Simulation summary

DFT-PBEsol predicts that the neutral Rh vacancy (VRh) in RhNb3 (Pm-3n, No. 223) (32-atom simulation cell) has a density of states within about 0.4 eV of the Fermi level of 0.973 states/eV per atom.
DFT-PBE predicts that the neutral Ni self-interstitial (Ni_i) in fcc Ni (27-atom simulation cell) has a density of states within about 0.4 eV of the Fermi level of 1.501 states/eV per atom, a spin polarisation near the Fermi level of -63.90 %, a net spin moment of the cell of 16.91 μB and a largest spin moment on one atom of 0.744 μB.
DFT (r2SCAN) gives Sb replacing S (SbS) (next to 3 W) in WTaS4 (P-6m2, No. 187) (25% Sb substitution) a density of states within about 0.4 eV of the Fermi level of 0.626 states/eV per atom.
SCAN predicts that Al5Mo (P6322, No. 182) has a density of states within about 0.4 eV of the Fermi level of 0.198 states/eV per atom.
DFT (r2SCAN) gives ordered Sr0.5Ca0.5Pt3O4 (Pm-3, No. 200) a density of states within about 0.4 eV of the Fermi level of 0.194 states/eV per atom.
DFT-PBEsol predicts that 2H-TaS2 (P63/mmc) (remark: doubtful) has a density of states within about 0.4 eV of the Fermi level of 0.621 states/eV per atom.
DFT-PBE predicts that As substituting for Sb in Ga3SbS4 (I4/mmm) (1 in 4) has a density of states within about 0.4 eV of the Fermi level of 0.381 states/eV per atom.
DFT (LDA) predicts that NbW3Se8 (Pm) has a density of states within about 0.4 eV of the Fermi level of 0.369 states/eV per atom.
vdW-DF-C09 predicts that NbSn3S8 (P-3m1) (remark: doubtful) has a density of states within about 0.4 eV of the Fermi level of 0.306 states/eV per atom.
DFT (r2SCAN) predicts that WNbB4 (P-6m2, No. 187) has a density of states within about 0.4 eV of the Fermi level of 0.236 states/eV per atom.
DFT (LDA) gives NbHf2TiO8 (Pmmm, No. 47) a density of states within about 0.4 eV of the Fermi level of 0.314 states/eV per atom.
DFT (LDA) gives delta-TiN a density of states within about 0.4 eV of the Fermi level of 0.396 states/eV per atom.
DFT (LDA) gives the neutral Te vacancy (VTe) in PdTeSe (P3m1, No. 156) (27-atom simulation cell) a density of states within about 0.4 eV of the Fermi level of 0.480 states/eV per atom.
DFT (LDA) predicts that Sn replacing Mo (SnMo) in MoTiN2 (P-6m2, No. 187) (25% Sn substitution) has a density of states within about 0.4 eV of the Fermi level of 0.500 states/eV per atom.
DFT-PBEsol gives BiNaH6 (R-3, No. 148) a density of states within about 0.4 eV of the Fermi level of 0.084 states/eV per atom.
DFT (LDA) predicts that a neutral Si vacancy in pyrite-type SiP2 (Pa-3) (24-atom cell) has a density of states within about 0.4 eV of the Fermi level of 0.309 states/eV per atom.
GFN1-xTB (tight binding) gives the neutral S vacancy (VS) (next to 1 Mo and 2 W) in MoW2NbS8 (Pmm2, No. 25) (24-atom simulation cell) a density of states within about 0.4 eV of the Fermi level of 0.355 states/eV per atom.
LAK predicts that the neutral Ru vacancy (VRu) in NbRuO4 (Cmmm, No. 65) (24-atom simulation cell) has a density of states within about 0.4 eV of the Fermi level of 0.543 states/eV per atom.
revTPSS gives Li2Mg4GaAg (P4/mmm) a density of states within about 0.4 eV of the Fermi level of 0.242 states/eV per atom and an energy of mixing from LiMg2Ag and LiMg2Ga in the Fm-3m structure of -19.39 meV/atom.
DFT-PBEsol predicts that the neutral W vacancy (VW) (site 2 of 2) in AgW3 (P2/m, No. 10) (24-atom simulation cell) has a density of states within about 0.4 eV of the Fermi level of 0.697 states/eV per atom.
DFT-PBEsol predicts that In replacing Al (InAl) (site 1 of 2) in ordered NiGa0.25Al0.75 (P4/mmm, No. 123) (16.7% In substitution) has a density of states within about 0.4 eV of the Fermi level of 0.440 states/eV per atom.
DFT-PBE predicts that AuMo2 (P-3m1, No. 164) has a density of states within about 0.4 eV of the Fermi level of 1.091 states/eV per atom, a Drude plasma energy (mean over directions) of 4.522 eV, a Drude plasma energy (in the basal plane) of 3.853 eV, a Drude plasma energy (along c) of 5.626 eV, a resistivity times mean free path, ρλ (mean over directions) of 8.714 10⁻¹⁶ Ω m² and a resistivity times mean free path, ρλ (in the basal plane) of 11.38 10⁻¹⁶ Ω m².
AM05 predicts that Al (Fm-3m) has a density of states within about 0.4 eV of the Fermi level of 0.408 states/eV per atom.
DFT (r2SCAN) predicts that the neutral Ca vacancy (VCa) in a sheet of CuCa2O2Br2 (28-atom simulation cell) (remark: doubtful) has a density of states within about 0.4 eV of the Fermi level of 0.230 states/eV per atom.